According to r²SCAN, CoCuInSb (P2/m) has a theoretical density of 8.480 g/cm^3, an avg. NN distance r_NN of 2.553 Å, a lattice constant a of 5.035 Å, a cell length b of 3.967 Å, a c-axis length of 7.046 Å and a β (conventional cell) of 91.94 °.
At the GGA-PBEsol level, monoclinic ordered Sn0.375Ge0.625S (Cm, #8) (Cm-ordered, unlike-pair fraction 38%) shows a theoretical density of 4.868 g/cm^3, an avg. NN distance r_NN of 2.609 Å, a lattice constant a of 6.789 Å, a cell length b of 3.861 Å, a c-axis length of 25.48 Å and a β (conventional cell) of 94.58 °.
According to HSE, Mn2SeTe (P3m1) (remark: not the ground state) has a theoretical density of 4.437 g/cm^3, an avg. NN distance r_NN of 2.628 Å, a lattice constant a of 4.381 Å, a c-axis length of 7.125 Å and an average distance from the Mn site to its 4 nearest neighbors of 2.683 Å.
At the HSE level, trigonal LaScWO6 (lanthanum scandium tungsten oxide) (P312, #149) shows a theoretical density of 6.162 g/cm^3, an avg. NN distance r_NN of 1.997 Å, a lattice constant a of 5.313 Å, a c-axis length of 5.112 Å and an average distance from the Sc site to its 6 nearest neighbors of 2.091 Å.
According to rev-vdW-DF2, Ti2VSe6 (C2/m) has a theoretical density of 5.326 g/cm^3, an avg. NN distance r_NN of 2.521 Å, a lattice constant a of 16.00 Å, a cell length b of 3.440 Å, a c-axis length of 7.447 Å and a β (conventional cell) of 109.3 °.
At the HSE level, tetragonal AgScF4 (silver scandium fluoride) (P4/mmm, #123) shows a theoretical density of 4.895 g/cm^3, an avg. NN distance r_NN of 2.225 Å, a lattice constant a of 3.609 Å, a c-axis length of 5.959 Å and an average distance from the Sc site to its 8 nearest neighbors of 2.161 Å.
According to r²SCAN, monoclinic Au6Si2O7 (P2/c, #13) has a theoretical density of 10.53 g/cm^3, an avg. NN distance r_NN of 1.860 Å, a lattice constant a of 8.483 Å, a cell length b of 5.441 Å, a c-axis length of 10.38 Å and a β (conventional cell) of 117.2 °.
According to r²SCAN, Hf3NbC2N2 (R3m) has a theoretical density of 11.97 g/cm^3, an avg. NN distance r_NN of 2.242 Å, a lattice constant a of 3.228 Å, a c-axis length of 31.40 Å and an average distance from the Hf site to its 6 nearest neighbors of 2.281 Å.
At the GGA-PBEsol level, tetragonal Zr-Pt-In compound ZrPt2In5 (I4/mmm, #139) shows a theoretical density of 11.13 g/cm^3, an avg. NN distance r_NN of 2.835 Å, a lattice constant a of 4.431 Å, a c-axis length of 16.05 Å and an average distance from the Pt site to its 12 nearest neighbors of 2.933 Å.
According to r²SCAN, SiGe2 (P6222) has a theoretical density of 5.406 g/cm^3, an avg. NN distance r_NN of 2.850 Å, a lattice constant a of 4.985 Å, a c-axis length of 7.422 Å and an average distance from the Si site to its 10 nearest neighbors of 2.869 Å.
At the HSE level, trigonal InNiGaF6 (indium nickel gallium fluoride) (P312, #149) shows a theoretical density of 4.057 g/cm^3, a lattice constant a of 5.255 Å and an average distance from the Ni site to its 4 nearest neighbors of 2.020 Å.
At the GGA-PBEsol level, CaCe3Se4 (Cmmm) shows a theoretical density of 6.413 g/cm^3, an avg. NN distance r_NN of 2.913 Å, a lattice constant a of 8.311 Å, a cell length b of 11.72 Å, a c-axis length of 4.126 Å and an average distance from the Ce site to its 6 nearest neighbors of 2.939 Å.